r2SCAN+D3(BJ) run on C8H26Al2N4 (space group P-1) (remark: doubtful: the cell isn't fully relaxed) finished: average electron effective mass = 1.12 m_e
DFT-PBEsol run on orthorhombic BeN2Si, -1.5% (010) biaxial strain, out-of-plane dimension fixed finished: average electron effective mass = 0.46 m_e
BLYP run on rhombohedral Cd3SeSnTe3 (space group R3m) finished: average electron effective mass = 0.13 m_e
PBEsol+D3(BJ) run on monoclinic CdCu2S2Se2Si (space group C2), [100], [010] shear strain component = +0.75% finished: average electron effective mass = 0.11 m_e
TASK run on monoclinic C5H8F4N2O (space group C2/c) (remark: doubtful) finished: average electron effective mass = 3.98 m_e
BEEF-vdW run on CsPH (space group P1) finished: average electron effective mass = 0.56 m_e
WC run on trigonal Al3Ge2O14Sr3Ta (space group P321) finished: average electron effective mass = 0.46 m_e
DFT-PBEsol run on orthorhombic Cu2MnS4Ti (space group Fmm2), lattice parameters set to Cu2MnZrS4 values finished: average electron effective mass = 0.76 m_e
AK13 run on tetragonal FeHf2PtSb2 (space group I-42d), (001) biaxial strain, ε = +2.4% (remark: doubtful) finished: average electron effective mass = 3.65 m_e
TASK run on orthorhombic B2GaN2P (space group Fmm2) finished: average electron effective mass = 0.37 m_e
rVV10 run on orthorhombic CSe2 (space group Pbcn) (remark: doubtful) finished: average electron effective mass = 0.96 m_e
rVV10 run on triclinic C6F8O4 (space group P-1), -3% [100] uniaxial strain (remark: doubtful) finished: average electron effective mass = 4.35 m_e
DFT-r2SCAN run on beta-Li3O4Ta (space group C2/c), -2% [100] uniaxial strain (remark: doubtful) finished: average electron effective mass = 1.73 m_e
DFT (LDA) run on trigonal S2Sc2Se3Zn2 (space group P-3m1) finished: average electron effective mass = 0.43 m_e
DFT-HSE06 run on Cs2AgBiCl6 double perovskite (space group Fm-3m) finished: average electron effective mass = 0.37 m_e
SOGGA run on monoclinic Ag2CdS2 (space group P21/c) (remark: doubtful: the gap is so narrow that the bands may be inverted) finished: average electron effective mass = 0.06 m_e
DFT-HSE06 run on trigonal CdLi2STe (space group P3m1) finished: average electron effective mass = 0.19 m_e
PBEsol+D3(BJ) run on cubic Kr (space group Im-3m) finished: average electron effective mass = 0.47 m_e [measured: Kr (solid, Fm-3m): electron mass = 0.5 m_e (from Wannier series of methyl iodide impurity, impurity absorption spectra)]
DFT-PBEsol run on Li4Sr4Bi3Sb (space group I4mm), +0.75% uniaxial strain along [100] (remark: doubtful) finished: average electron effective mass = 0.15 m_e
DFT (LDA) run on C22H18O2 (space group P-1), at 4 GPa finished: average electron effective mass = 3.85 m_e
rev-vdW-DF2 run on tetragonal F2Li2Pb2STe (space group P4mm) finished: average electron effective mass = 0.30 m_e
TASK run on SnPbMg2Se2Te2 (space group P3m1), -3% biaxial strain in the (0001) plane finished: average electron effective mass = 0.46 m_e
r2SCAN+D3(BJ) run on hexagonal N (space group P63/mmc), under 0.5 GPa finished: average electron effective mass = 1.50 m_e
DFT-PBEsol run on trigonal BiGeI6K (space group P312) finished: average electron effective mass = 0.47 m_e